Mg2Zn2TeS3 (Cm) | DFT (PBEsol) | E_f: -0.94 eV atom⁻¹
K2Na2SiCN4 (Cm) | DFT (PBEsol) | E_f: -0.25 eV atom⁻¹
MgY2O4 (Imma) | r²SCAN+D3(BJ)-ATM | E_f: -3.50 eV atom⁻¹
ScYN2 (Cmmm) | DFT (r2SCAN) | E_f: -2.05 eV atom⁻¹
Y2GeC (R-3m) | rMS-RPBEl (remark: doubtful: it includes the strain energy of another functional's geometry) | E_f: -0.54 eV atom⁻¹
EuLa2Ga3 (P4/mmm) | PET-OMat-S (machine-learned potential) | E_f: -0.52 eV atom⁻¹
ZrMoSe2Te2 (P-6m2) | hybrid DFT (HSE06) (remark: doubtful: it includes the strain energy of another functional's geometry) | E_f: -0.63 eV atom⁻¹
InBr2Cl (C2) | SevenNet-l3i5+D3(BJ) (machine-learned potential) | E_f: -1.13 eV atom⁻¹
BeZnTe2 (Cm) | hybrid DFT (HSE06) | E_f: -0.54 eV atom⁻¹
CuAgIn4Sn4 (Amm2) | DFT (PBEsol) | E_f: 0.04 eV atom⁻¹
ScRhPdCu (Pmmm) | rev-vdW-DF2 (remark: doubtful: it includes the strain energy of another functional's geometry) | E_f: -0.66 eV atom⁻¹
MgZrCuAg (F-43m) | DFT (LDA) | E_f: -0.16 eV atom⁻¹